Calculated properties

Within PBEsol, a (010)-oriented surface of monoclinic ZnAl3 [No. 12] (7.0-Å-thick slab) is found to have a DOS near EF (about ±0.2 eV) of 0.411 states/eV per atom.

Within r2SCAN, a (010)-oriented surface of monoclinic Ti3Cu2Al4 [No. 12] (4.2-Å-thick slab) is found to have a DOS near EF (about ±0.2 eV) of 0.900 states/eV per atom.

A (100)-oriented surface of monoclinic MgGa5 [No. 12] (9.1-Å-thick slab) was studied in LDA (remark: doubtful), where its DOS near EF (about ±0.2 eV) equals 0.302 states/eV per atom.

Within r2SCAN, a (100)-oriented surface of tetragonal Sr2Sc2Bi2S [No. 139] (9.7-Å-thick slab) is found to have a DOS near EF (about ±0.2 eV) of 0.929 states/eV per atom.

A film, in (010) orientation, of SrLa5Ag6 (approximately 8 Å thick, {110} in cubic notation, with magnesium replacing the outermost silver) was studied in vdW-DF-cx (remark: doubtful), where its DOS near EF (about ±0.2 eV) equals 1.318 states/eV per atom.

A (110)-oriented surface of tetragonal MgSc5Ir4 [No. 123] (8.9-Å-thick slab) was studied in r²SCAN+SOC, where its DOS near EF (about ±0.2 eV) equals 0.680 states/eV per atom.

Within vdW-DF3-opt1, tetragonal Ta4MoCr [No. 123] is found to have a DOS near EF (about ±0.2 eV) of 1.033 states/eV per atom.

HoNi2Ge2 [I4/mmm] was studied in MS-B86bl (remark: not the ground state), where its DOS near EF (about ±0.2 eV) equals 1.111 states/eV per atom, its near-EF spin polarization equals -42.17 % and its largest on-site spin moment equals 3.769 μB.

A (001)-oriented surface of monoclinic Pd2Zn3Al2 [No. 12] (12.6-Å-thick slab) was studied in BLYP, where its DOS near EF (about ±0.2 eV) equals 0.397 states/eV per atom.

Within HSE06, a (001) film of BaMg2Au (about 13 Å thick (on the ordered crystal's own axes), with In for the outermost Mg) is found to have a DOS near EF (about ±0.2 eV) of 0.541 states/eV per atom.

The (11-20) surface of CaYPt4Sn2 [P-6m2] (4.5 Å film) was studied in r2SCAN (remark: doubtful), where its DOS near EF (about ±0.2 eV) equals 0.552 states/eV per atom.

Within HISS, a (110)-oriented surface of monoclinic Rh3Cu7 [No. 12] (10.5-Å-thick slab) is found to have a DOS near EF (about ±0.2 eV) of 0.349 states/eV per atom.

Within HISS, tetragonal Y2InSn2 [No. 127] (remark: doubtful) is found to have a DOS near EF (about ±0.2 eV) of 0.504 states/eV per atom.

Within PBEsol, tetragonal PdAu4Ag4 [No. 139] is found to have a DOS near EF (about ±0.2 eV) of 0.253 states/eV per atom.

Within HSEsol, a (11-20)-oriented surface of rhombohedral Zr2AlC [No. 166] (8.2-Å-thick slab) is found to have a DOS near EF (about ±0.2 eV) of 0.504 states/eV per atom.

rhombohedral SrCu3 [No. 166] was studied in r2SCAN, where its DOS near EF (about ±0.2 eV) equals 0.363 states/eV per atom and its mean magnitude of the group velocity on the Fermi surface equals 6.902 10⁵ m/s.

Within WC, V6Mo2Mn [C2/m] is found to have a DOS near EF (about ±0.2 eV) of 0.992 states/eV per atom.

A film, in (001) orientation, of Ta2Rh2In (thickness ≈ 8 Å, indices referred to the ordered cell, V substituted for the outermost Ta) was studied in LDA, where its DOS near EF (about ±0.2 eV) equals 1.550 states/eV per atom, its near-EF spin polarization equals 62.92 % and its largest on-site spin moment equals 2.008 μB.

A (10-11)-oriented surface of trigonal RuIr2Si2 [No. 164] (11.4-Å-thick slab) was studied in r2SCAN, where its DOS near EF (about ±0.2 eV) equals 0.557 states/eV per atom.

Within PBEsol, a (101)-oriented surface of tetragonal PdAuAl4 [No. 123] (6.9-Å-thick slab) is found to have a DOS near EF (about ±0.2 eV) of 0.576 states/eV per atom.

tetragonal Pd4NiAl5 [No. 123] was studied in BEEF-vdW, where its DOS near EF (about ±0.2 eV) equals 0.323 states/eV per atom.

cubic Ti2Co6B [No. 225] was studied in PBEsol, where its DOS near EF (about ±0.2 eV) equals 0.842 states/eV per atom, its near-EF spin polarization equals 10.12 %, its polycrystalline shear modulus in the Voigt-Reuss-Hill approximation equals 114.3 GPa, its E_Hill equals 293.0 GPa, its elastic stiffness c11 equals 364.1 GPa and its elastic stiffness c12 equals 154.1 GPa.

The (10-10) surface of Ta2NiAl3 [P63/mmc] (8.8 Å film) was studied in LDA, where its DOS near EF (about ±0.2 eV) equals 0.664 states/eV per atom.

Within HSE06, a (001)-oriented surface of anticotunnite Mg2Si (12.0-Å-thick slab) is found to have a DOS near EF (about ±0.2 eV) of 0.115 states/eV per atom.